DFT (r2SCAN) predicts that Mn on one Al site paired with F displaced from the center of a second, vacant Al site in Al (Fm-3m) (supercell with 108 lattice sites) (remark: not checked against measurements; may include binding to the vacancy beside F; may not be converged with the k-mesh; only an order of magnitude, with no vibrational entropy) has a log10 of the equilibrium association constant K = [XY]/([X][Y]) in dilute solution at 100 °C (pair and free-solute concentrations per host atom) of 1.6 and a log10 of the equilibrium association constant K = [XY]/([X][Y]) in dilute solution at 400 °C (pair and free-solute concentrations per host atom) of 1.3.

PBEsol on rescaled r2SCAN geometries gives the interstitial-substitutional N-P pair (P on the Cu site) in Cu (Fm-3m) (supercell with 108 lattice sites) (remark: not checked against measurements; only an order of magnitude, with no vibrational entropy) a log10 of the equilibrium association constant K = [XY]/([X][Y]) in dilute solution at 100 °C (pair and free-solute concentrations per host atom) of 6.8 and a log10 of the equilibrium association constant K = [XY]/([X][Y]) in dilute solution at 400 °C (pair and free-solute concentrations per host atom) of 4.1.